{"compound": "LuScIn4S8", "space_group": "#12", "system": "-3% (010) biaxial strain, out-of-plane dimension fixed", "method": "HISS", "calculated bandgap energy [eV]": 0.0}
{"compound": "Hf3N4", "space_group": "C2/m", "experiment": "Hf3N4 (cubic (c-Hf3N4), I-43d): band gap = 1.8 eV", "method": "HSE06", "calculated bandgap energy [eV]": 1.9}
{"compound": "GaAl2Sb3", "space_group": "#20", "method": "WC", "calculated bandgap energy [eV]": 0.9}
{"compound": "BeZnCd4Se6", "space_group": "#8", "system": "in the unit cell of BeZnCd4S6", "method": "r2SCAN", "calculated bandgap energy [eV]": 2.0}
{"compound": "V4GePN2", "space_group": "#187", "method": "HSE06", "calculated bandgap energy [eV]": 0.0}
{"compound": "ZnSiSO2", "space_group": "#26", "system": "external pressure of 4 GPa", "method": "AM05+U+SOC", "calculated bandgap energy [eV]": 2.0}
{"compound": "ScW5", "space_group": "#65", "method": "HSE06", "calculated bandgap energy [eV]": 0.0}
{"compound": "NbSi", "space_group": "#62", "method": "rev-vdW-DF2", "calculated bandgap energy [eV]": 0.0}
{"compound": "Ba2LaTaO6", "space_group": "#12", "system": "external pressure of 2.5 GPa", "method": "HSE06", "calculated bandgap energy [eV]": 5.2}
{"compound": "TiNiSi2", "space_group": "#129", "method": "HSE06", "calculated bandgap energy [eV]": 0.0}
{"compound": "Mn6N", "space_group": "P-31m", "method": "TM", "calculated bandgap energy [eV]": 0.0}
{"compound": "Hf2VAu", "space_group": "P4/mmm", "system": "on the lattice of Ti2VAu", "method": "r2SCAN", "calculated bandgap energy [eV]": 0.0}
{"compound": "Ba2Cu3AgO4", "space_group": "C2/m", "system": "+1% uniaxial strain along [010]", "method": "HSE06", "calculated bandgap energy [eV]": 2.8}
{"compound": "BTaO4", "space_group": "#216", "method": "PBEsol", "calculated bandgap energy [eV]": 5.0}
{"compound": "GaBr2I", "space_group": "P-1", "system": "at 2 GPa", "method": "r2SCAN+D3(BJ)", "calculated bandgap energy [eV]": 2.8}
{"compound": "Zn8SeTe7", "space_group": "#156", "method": "r2SCAN", "calculated bandgap energy [eV]": 1.2}
{"compound": "PtTeBr2", "space_group": "#11", "method": "GW (G0W0 from PBE)", "calculated bandgap energy [eV]": 1.8}
{"compound": "Cs2AuF", "space_group": "#63", "method": "PBEsol", "remark": "doubtful: the gap is so narrow that the bands may be crossed or inverted", "calculated bandgap energy [eV]": 0.1}
{"compound": "BaCu3O4", "space_group": "#65", "system": "+1.5% strain applied along the [001] axis", "method": "HSE06", "remark": "doubtful", "calculated bandgap energy [eV]": 2.6}
{"compound": "In5P2As2Sb", "space_group": "#119", "method": "r2SCAN", "calculated bandgap energy [eV]": 0.2}
{"compound": "LiSr2PO", "space_group": "#123", "method": "PBEsol+D3(BJ)", "calculated bandgap energy [eV]": 0.0}
{"compound": "Mg2SiGeO6", "space_group": "#146", "method": "HSE06@PBE", "calculated bandgap energy [eV]": 6.5}
{"compound": "CrZnSn2O6", "space_group": "#146", "method": "r2SCAN", "calculated bandgap energy [eV]": 0.0}
{"compound": "Ga2CS", "space_group": "#122", "system": "-1.2% biaxial strain parallel to (100)", "method": "r2SCAN", "calculated bandgap energy [eV]": 2.0}